H-covered GaN(0001), strained by −3.0% in its plane, reaction H* + H* → H2(g) (recombinative desorption) at two neighbouring top atoms (Ga-H and Ga-H), H coverage of 3/4 monolayer, surface supercell of 0.99 nm² by transition-state theory on rev-vdW-DF2//r2SCAN+rVV10 (remark: r2SCAN+rVV10 missed its lab check on barriers) => base-10 logarithm of the barrier-crossing rate constant in s⁻¹ at 700 °C 1.7, base-10 logarithm of the barrier-crossing rate constant in s⁻¹ at 900 °C 3.9, base-10 logarithm of the barrier-crossing rate constant in s⁻¹ at 1100 °C 5.4
C1 (fluorite) CoSi2(111) with Si termination and F coverage of 8.2 × 10¹⁴ atoms cm⁻² (randomly deposited, annealed), avg. of 2 samples in a 147 Å² surface cell, top layer to next (Co) layer 0.77 Å as cut by LAK + Boltzmann transport (remark: the same calculation in r2SCAN missed its lab check on pure metals) => drift-momentum loss fraction 1 − p on electron scattering (specular = 0) 0.613, thickness-normalised excess resistivity Δρ·d for one surface of a thick film 11.68 μΩ cm nm